{"formula": "NaCaIBr2", "sg": "Cmcm", "xc": "r²SCAN+rVV10", "DOS effective mass of electrons mde [m0]": 1.18, "lightest principal electron mass [m0]": 0.42, "largest principal value of the conduction-band effective mass tensor [m0]": 1.91, "energy of the next band above the CBM at the same k-point, relative to the CBM [eV]": 0.23, "hole DOS mass [m0]": 2.48, "smallest principal effective mass of holes [m0]": 0.37}
{"formula": "Sr3MgGe2O8", "sg": "P21/c", "xc": "r²SCAN", "DOS effective mass of electrons mde [m0]": 0.43, "lightest principal electron mass [m0]": 0.43, "largest principal value of the conduction-band effective mass tensor [m0]": 0.46, "energy of the next band above the CBM at the same k-point, relative to the CBM [eV]": 1.57, "hole DOS mass [m0]": 12.17, "smallest principal effective mass of holes [m0]": 3.95}
{"formula": "Li₄FeSb₂", "sg": "P4₂22, #93", "xc": "r²SCAN", "DOS effective mass of electrons mde [m0]": 3.91, "lightest principal electron mass [m0]": 1.77, "largest principal value of the conduction-band effective mass tensor [m0]": 2.10, "energy of the next band above the CBM at the same k-point, relative to the CBM [eV]": 0.29, "hole DOS mass [m0]": 0.83, "smallest principal effective mass of holes [m0]": 0.33}
{"formula": "Sr₂MgO₂Cl₂", "sg": "I4/mmm, #139", "xc": "r²SCAN+rVV10", "DOS effective mass of electrons mde [m0]": 0.52, "lightest principal electron mass [m0]": 0.45, "largest principal value of the conduction-band effective mass tensor [m0]": 0.71, "energy of the next band above the CBM at the same k-point, relative to the CBM [eV]": 0.75, "hole DOS mass [m0]": 3.50, "smallest principal effective mass of holes [m0]": 1.21}